{"formula": "water molecule taken up intact or as two OH groups by amorphous InGaZnO4 formed by cooling at 3 kelvin per picosecond", "case": "charge 0, as two hydroxyls, with O bonded to In at 2.20 Å, In at 2.29 Å, In at 2.44 Å, and O bonded to Ga at 1.91 Å, Zn at 1.98 Å", "xc": "r²SCAN", "remark": "a learned potential made the glass", "highest harmonic wavenumber of the defect's atoms, with the host held [cm-1]": 3619, "mean Bader charge of that O [e]": -1.28}
{"formula": "hydrogen interstitial (H_i) in amorphous In-Ga oxide with In:Ga = 1:5", "case": "charge +1, hydroxyl O bonded to Ga at 1.89 and 1.90 Å, next O at 1.58 Å from H", "xc": "r²SCAN", "remark": "a learned potential made the glass; this method's wavenumbers just missed their lab check", "harmonic O-H stretch wavenumber [cm-1]": 2714, "O-H bond length [Å]": 1.018, "Bader charge of H [e]": 0.65}
{"formula": "saddle point of the gas-phase CH3C(O)OH + Si(OCH3)(OSiH3)3 → Si(OH)(OSiH3)3 + CH3OC(CH3)O reaction", "case": "singlet path; second reactant: a molecular model of a methoxy group; surface modeled: silica", "xc": "ωB97X-D3(BJ)", "C-O distance (forming bond) [Å]": 2.11, "C-O Mayer bond order (forming bond)": 0.34}
{"formula": "gas-phase DEA reaction CrOBr + e⁻ → CrBr + O⁻", "xc": "ωB97M-V//ωB97X-D3(BJ)", "remark": "not checked against measurements; unsure, as CCSD(T) disagrees", "thermochemical threshold energy at 0 K [eV]": 3.11}